DFT results

* 2H-AlN, -0.5% (0001) biaxial strain: PBEsol calculated band gap 4.2 eV [observed: unstrained AlN (adamantine, P63mc): band gap 6.2 eV (300 K)]
* InScN2 (P3m1): PBE hole mass (harmonic mean over directions) 0.615 m_e